C in Fd-3m, Ir on C's site, charge +1
functional: r²SCAN + T-matrix
remark: not checked against measurements
lowest resonant phonon-scattering frequency (sharp or broad, from the scattering phase shifts): 5.0 THz

4H-SiC, Ru dopant on a Si site, 4H, hexagonal Si site, charge state +1, 1 unpaired electron
functional: r²SCAN + T-matrix
remark: not checked against measurements; the defect's scattering is probably a little low; a charged defect's resonance can depend on the cell's size; leaves out scattering by the defect's spin or reorientation; rough, as its electronic state depends on the k-points; sensitive to a small gap between the defect's levels
lowest resonant phonon-scattering frequency (sharp or broad, from the scattering phase shifts): 4.3 THz

alpha-Al₂O₃, Zr dopant on an Al site, charge state +1
functional: HSE06 (partly with r²SCAN force constants) + T-matrix
remark: not checked against measurements; the defect's scattering is probably a little low; a charged defect's resonance can depend on the cell's size
lowest resonant phonon-scattering frequency (sharp or broad, from the scattering phase shifts): 4.3 THz

AlAs, H dopant on an As site, defect charge +2, H relaxes away from the ideal site
functional: PBEsol (partly with r²SCAN force constants) + T-matrix
remark: not checked against measurements; the defect's scattering is probably a little low; a charged defect's resonance can depend on the cell's size
lowest resonant phonon-scattering frequency (sharp or broad, from the scattering phase shifts): 4.2 THz